{"compound": "cobalt(II) orthoborate (Co3(BO3)2)", "space_group": "#18", "method": "HSE06", "theoretical band gap [eV]": 4.24}
{"compound": "luzonite Ga3AlAs4", "space_group": "P-43m", "method": "HSE06", "theoretical band gap [eV]": 1.66, "lab value": "Ga0.75Al0.25As (alloy, F-43m): band gap 1.81 eV (film, 300 K, direct, reflectivity)"}
{"compound": "Rb2HgSeBr6", "space_group": "I4/mmm", "method": "HSE06", "theoretical band gap [eV]": 1.78}
{"compound": "UPrRb2S4", "space_group": "#10", "method": "HSE06", "remark": "4f levels left out", "theoretical band gap [eV]": 0.71}
{"compound": "C14H11LiO4", "space_group": "P-1", "method": "HSE06", "theoretical band gap [eV]": 4.44}
{"compound": "AsPO4", "space_group": "#62", "method": "HSE06", "theoretical band gap [eV]": 6.50}
{"compound": "Ta4FeAs", "space_group": "P4/mcc", "method": "r2SCAN", "theoretical band gap [eV]": 0.00}
{"compound": "CrNiSbO6", "space_group": "#102", "method": "HSE06", "theoretical band gap [eV]": 0.96}
{"compound": "HfYSbO6", "space_group": "#163", "method": "HSE06", "theoretical band gap [eV]": 5.49}
{"compound": "Cu3FeCr8Se16", "space_group": "P-4m2", "method": "HSE06", "theoretical band gap [eV]": 0.00}
{"compound": "CrTeI", "space_group": "#156", "method": "HSE06", "theoretical band gap [eV]": 0.91}
{"compound": "LaI2Cl", "space_group": "Cmcm", "method": "HSE06", "theoretical band gap [eV]": 3.57}